Crystal & Symmetry & System & Theory & Share of the lattice thermal conductivity that is tunnelling between modes at 300 K by the Boltzmann equation in a learned potential [%] & Share of the heat-carrying phonons' scattering that is by four-phonon collisions at 300 K by the Boltzmann equation in a learned potential [%] & Free path beyond which half of the heat is carried at 300 K by the Boltzmann equation in a learned potential [nm] & Lattice thermal conductivity along a at 300 K by the Boltzmann equation in a learned potential [W/(m K)] & Lattice thermal conductivity along b at 300 K by the Boltzmann equation in a learned potential [W/(m K)] & Lattice thermal conductivity along c at 300 K by the Boltzmann equation in a learned potential [W/(m K)] \\
\hline
PbIn$_{3}$Ni$_{4}$Ti$_{4}$Li$_{3}$ & R3m & temperature: 300 & Boltzmann equation in PET-OMat, on a structure that the potential relaxed and DFT didn't & 4.19 & 5.0 & 48.1 & 4.71 & 4.71 & 4.35 \\
V$_{2}$Cu$_{2}$O$_{7}$ & C2/c & temperature: 300 & Boltzmann equation in PET-OMat, on a structure that the potential relaxed and DFT didn't & 32.00 & 23.0 & 3.3 & 1.16 & 1.77 & 2.08 \\
FeBiGe$_{2}$O$_{7}$ & P2$_{1}$/c & temperature: 300 & Boltzmann equation in PET-OMat, on a structure that the potential relaxed and DFT didn't & 20.43 & 8.6 & 22.1 & 1.29 & 2.69 & 1.98 \\
ScY$_{3}$O$_{6}$ & R-3 & temperature: 300 & Boltzmann equation in PET-MAD, on a structure that the potential relaxed and DFT didn't & 4.00 & 3.0 & 88.4 & 12.52 & 12.52 & 11.56 \\
Fe$_{2}$Ca$_{3}$N$_{4}$ & C2/c & temperature: 300 & Boltzmann equation in PET-OMat, on a structure that the potential relaxed and DFT didn't & 9.99 & 6.0 & 33.2 & 4.70 & 4.95 & 4.79 \\
In$_{2}$HgTe$_{4}$ & R3 & temperature: 300 & Boltzmann equation in PET-MAD, on a structure that the potential relaxed and DFT didn't & 6.86 & 15.3 & 77.9 & 0.91 & 0.91 & 1.10 \\
Al$_{2}$Si$_{2}$O$_{7}$ & C2/c & temperature: 300 & Boltzmann equation in PET-MAD, on a structure that the potential relaxed and DFT didn't & 3.22 & 8.0 & 86.6 & 16.81 & 16.79 & 16.05 \\
Mg2SnAs2Se & I-4m2 & temperature: 300 & Boltzmann equation in PET-MAD, on a structure that the potential relaxed and DFT didn't & 0.47 & 11.2 & 104.4 & 17.88 & 17.88 & 9.38 \\